Computed values

Within PBE+D3(BJ), a free-standing 2D crystal of ReMoSe$_4$ (space group No. 8) (2 layers) is found to have a vacuum work function of 4.17 eV.

A substitutional In impurity at the Ga site (In$_\text{Ga}$) (6-fold site) in inverse spinel magnesium gallium oxide (space group No. 74) (1 in 8) was studied in DFT (PBEsol), where its a equals 5.874 Å, its unit-cell parameter b equals 5.983 Å, its c lattice constant equals 8.325 Å, its average of the 6 shortest interatomic distances from the doping site equals 2.141 Å and its change in cell volume per atom equals 2.778 %.